DFT results

rhombohedral calcium nitride fluoride [R-3m, #166] by r²SCAN -> bulk modulus 75 GPa
orthorhombic Cr<sub>2</sub>Hg<sub>6</sub>O<sub>9</sub> [P2<sub>1</sub>2<sub>1</sub>2<sub>1</sub>, #19] by r2SCAN+U -> nearest neighbours (Cr–O) 1.62 Å, nearest neighbours (Hg–O) 2.11 Å